crystal	symmetry	theory	remark	share of the crystal's semilocal gap that the face keeps [%]
In5As3Se3	Cm, no. 8	derived from a search for surface states (r²SCAN)	may differ on a face or cut of like energy	100
Li4Sr3Ge2N6	C2/m	derived from a search for surface states (r²SCAN)	-	67
CaAl2Si2-type BaCd2As2	P-3m1	derived from a search for surface states (r²SCAN+rVV10)	-	100
Sc2Ge2O7	Fd-3m, no. 227	derived from a search for surface states (r²SCAN)	-	69
InGaN2	Pmc2_1, no. 26	derived from a search for surface states (r²SCAN)	may differ on a face or cut of like energy	97
BaTi2O5	Pnma, no. 62	derived from a search for surface states (r²SCAN)	may differ on a face or cut of like energy	96
Ca2ZnN2	I4/mmm, no. 139	derived from a search for surface states (r²SCAN)	-	100
ScVO4	Cmcm, no. 63	derived from a search for surface states (r²SCAN)	may differ on a face or cut of like energy	81
HoSc(BO3)2	R-3	derived from a search for surface states (r²SCAN)	may differ on a face or cut of like energy; 4f levels left out	90
Cd3ZnTe4	P-43m, no. 215	derived from a search for surface states (r²SCAN+rVV10)	-	99
Sr2CdSbP	Cmc2_1, no. 36	derived from a search for surface states (r²SCAN)	-	100
Ag2MgGeO4	I-4, no. 82	derived from a search for surface states (r²SCAN+rVV10)	a learned potential puts a cut that couldn't be used 0.09 J/m² lower	48
Pb5Te4Se	I4/mmm, no. 139	derived from a search for surface states (r²SCAN+rVV10)	may differ on a face or cut of like energy	100
AlSiTe	R-3m	derived from a search for surface states (r²SCAN)	-	100
TlPrS2	R-3m, no. 166	derived from a search for surface states (r²SCAN+rVV10)	4f levels left out	100
CaTi2SnO6	Pmn2_1, no. 31	derived from a search for surface states (r²SCAN)	may differ on a face or cut of like energy	100
Ga4SnO8	C2/m, no. 12	derived from a search for surface states (r²SCAN)	-	68
BaO3	Aea2, no. 41	derived from a search for surface states (r²SCAN)	may differ on a face or cut of like energy	95
In2GeS4	C2/m, no. 12	derived from a search for surface states (r²SCAN)	-	100
AgGaTeSe	I2_12_12_1, no. 24	derived from a search for surface states (r²SCAN)	may differ on a face or cut of like energy	100
BaYCuTe3	Cmcm, no. 63	derived from a search for surface states (r²SCAN+rVV10)	may differ on a face or cut of like energy	100
Ag2BeSiTe4	I-4, no. 82	derived from a search for surface states (r²SCAN+rVV10)	-	40
cubic Pb2MgTeO6	-	derived from a search for surface states (r²SCAN)	may differ on a face or cut of like energy; the crystal distorts in a learned potential	98
SrSnS3	Pnma, no. 62	derived from a search for surface states (r²SCAN+rVV10)	may differ on a face or cut of like energy	69
Bi4Ta2O11	P-1, no. 2	derived from a search for surface states (r²SCAN)	-	100
SrMg2Ga2N4	P4/m	derived from a search for surface states (r²SCAN)	may differ on a face or cut of like energy	60
Mg2Cd3Se5	I-4m2, no. 119	derived from a search for surface states (r²SCAN+rVV10)	may differ on a face or cut of like energy	95
AgCdInS3	Cc, no. 9	derived from a search for surface states (r²SCAN+rVV10)	-	99
CdZnTe2	I-42d, no. 122	derived from a search for surface states (r²SCAN)	may differ on a face or cut of like energy	100
Sn6SiO8	F-43m	derived from a search for surface states (r²SCAN)	the crystal distorts in a learned potential	90
zinc-blende GeC	F-43m	derived from a search for surface states (r²SCAN)	a learned potential puts a cut that couldn't be used 0.24 J/m² lower	19
chalcopyrite ZnGeP2	I-42d, no. 122	derived from a search for surface states (r²SCAN)	may differ on a face or cut of like energy	53